DFT results

slab model of the orthorhombic Pca21 ZrO$_{2}$ (101) surface (free-standing, 8 cation layers), polarization along c, 1 oxygen ion(s) per 37 Å² cell shifted from the negative face to the positive face by LDA on r2SCAN+rVV10 geometries (remark: not checked against measurements; includes the effect of the field from its faces' net charge; the bare film is only metastable) => reaction energy per pair of charges placed on the surfaces, relative to the clean slab (negative if favourable) -0.485 eV
slab model of the orthorhombic Pca21 HfO$_{2}$ (011) surface (free-standing, 8 cation layers), polar along c, peroxide formed by adding 1 O to each face of the 37 Å² cell by HSE06 on r2SCAN+rVV10 geometries (remark: not checked against measurements; includes the effect of the field from its faces' net charge; the bare film is only metastable; it may have no barrier to the lower form; only metastable) => energy change on O$_{2}$ uptake by the bare film to form peroxide, per oxygen atom added (negative if favored) 0.256 eV
isolated slab with 8 metal-atom layers built from bulk P42/nmc Hf$_{0.5}$Zr$_{0.5}$O$_{2}$ in the (112) orientation, 3.6 × 3.6 × 5.2 Å cell setting, Hf/Zr ordered in alternate layers, 1 O removed per 37 Å² of each surface and 2 F added per atom removed by r2SCAN+rVV10 (remark: not checked against measurements; it may have no barrier to the lower form; rough, as the bare film leaves this phase; only metastable) => oxygen-to-fluorine substitution energy of the bare film per O replaced by 2 F (reactant HF, byproduct H$_{2}$O, negative if favorable) -2.834 eV